Calculated properties

## Ca3VO4 (P2/c)
HSE06 results
computed band gap Eg: 3.29 eV

## rock-salt MgO, +4.5% shear strain between [001] and [110]
r2SCAN+D3(BJ) results
strain energy: 9.222 meV atom⁻¹
shearing stress: 7.174 GPa

## In4BiN3 (P-43m)
r²SCAN results
B0: 91 GPa

## Cd2Be2S3Se (R3m), -0.5% uniaxial strain along [1-100]
r²SCAN results
V/N: 20.3 Å^3/atom